Simulation summary

W<sub>2</sub>IrRh [#123]
functional: DFT (PBEsol)
remark: without LO-TO splitting
maximum zone-center phonon frequency (no LO-TO splitting): 192 1/cm

Be<sub>2</sub>PbZnTe<sub>4</sub> [#156], on the lattice of Be2HgZnTe4
functional: DFT (PBEsol)
remark: without LO-TO splitting
maximum zone-center phonon frequency (no LO-TO splitting): 482 1/cm

In3Al2As2Bi3 [Imm2]
functional: DFT-LDA
remark: without LO-TO splitting
maximum zone-center phonon frequency (no LO-TO splitting): 319 1/cm

NbRuIrCo [Pmmm], at 6 GPa
functional: DFT (PBEsol)
remark: without LO-TO splitting
maximum zone-center phonon frequency (no LO-TO splitting): 224 1/cm

AgCuBi [#12]
functional: DFT (PBEsol)
remark: without LO-TO splitting
maximum zone-center phonon frequency (no LO-TO splitting): 183 1/cm

TlCdRhI<sub>6</sub> [#149]
functional: r2SCAN meta-GGA
remark: without LO-TO splitting
maximum zone-center phonon frequency (no LO-TO splitting): 194 1/cm

BClBrI [P21/m]
functional: HSE06+D3
remark: without LO-TO splitting
maximum zone-center phonon frequency (no LO-TO splitting): 904 1/cm

CaCu<sub>2</sub>Si<sub>2</sub>N [#139]
functional: DFT-LDA
remark: without LO-TO splitting
maximum zone-center phonon frequency (no LO-TO splitting): 1018 1/cm

Cu2AlBSe4 [I-4], -1.5% uniaxial strain along [001]
functional: r2SCAN meta-GGA
remark: without LO-TO splitting
maximum zone-center phonon frequency (no LO-TO splitting): 541 1/cm

Cs<sub>2</sub>NaInH<sub>6</sub> [#225], at 1.5 GPa
functional: r2SCAN meta-GGA
remark: without LO-TO splitting
maximum zone-center phonon frequency (no LO-TO splitting): 1390 1/cm

K<sub>2</sub>PI<sub>5</sub> [#107]
functional: r²SCAN+D3(BJ)
remark: without LO-TO splitting
maximum zone-center phonon frequency (no LO-TO splitting): 341 1/cm

MgPd5As [P4/mmm]
functional: HSE06 hybrid DFT
remark: without LO-TO splitting
maximum zone-center phonon frequency (no LO-TO splitting): 243 1/cm